First-principles data

1. GeS2 (P41212): r2SCAN50+SOC computed smallest direct gap 6.195 eV
2. YAuSe2 (R-3m): r²SCAN direction-averaged hole mass mh (harmonic mean) 0.428 m_0
3. InAl3N4 (P3m1), +0.8% biaxial strain parallel to (0001): PBEsol atomic volume 11.8 Å³/atom
4. LaY3Fe4C4 (I4mm): HSE06 ΔEf 0.22 eV atom⁻¹
5. rock-salt SrSe (Fm-3m): PET-OMAD-S (machine-learned potential) GH 26.73 GPa, Young's modulus (Voigt–Reuss–Hill average) 65.73 GPa, elastic tensor component C11 98.91 GPa, elastic tensor component C12 11.27 GPa, elastic tensor component C44 18.98 GPa, Poisson's ratio νH in the Hill approximation 0.229
6. La4CuIn (P4/mmm): HSE06 (remark: doubtful: it relaxed to a cell whose proportions differ from the given one's by over 8%) D(E) averaged from about 0.2 eV below to about 0.2 eV above EF 0.843 states/eV per atom
7. C15 LaPt2: r²SCAN ΔEf -1.16 eV atom⁻¹
8. AlPt2Ga (I4/mmm): r²SCAN density 13.85 g/cm3, mean distance to the closest neighbouring atom 2.667 Å, cell length a 4.355 Å, length of lattice vector c 6.158 Å, average distance from the Al site to its 12 nearest neighbors 2.804 Å
9. Ti4Ni4In2SbP (I-4): PBEsol ΔEf -0.56 eV atom⁻¹
10. Mg3Zn5S5Se3 (P3m1): HSE06 computed E_gap 2.64 eV
11. ZrTiSi4 (Amm2): r²SCAN cell length a 3.613 Å, b lattice parameter 3.603 Å, length of lattice vector c 14.27 Å, density 4.496 g/cm3, mean distance to the closest neighbouring atom 2.530 Å
12. Be2CdZnO4 (P3m1): MACE-MPA-0 (machine-learned potential) lowest optical-branch frequency at the BZ center (negative for an imaginary mode) 50.46 cm⁻¹
13. Pd5SnSe2 (I4/mmm), -3% biaxial strain parallel to (001): r2SCAN+D3(BJ) out-of-plane strain normal to (001) 3.346 %
14. Tl4Bi (P-3m1): r2SCAN+SOC D(E) averaged from about 0.2 eV below to about 0.2 eV above EF 0.479 states/eV per atom
15. Pb5S2SeTe2 (C2/m): r²SCAN atomic volume 30.3 Å³/atom
16. α-AgAlO2, under +4.5% shear between [0001] and [11-20]: r²SCAN elastic strain energy 1.217 meV atom⁻¹, stress in shear 0.794 GPa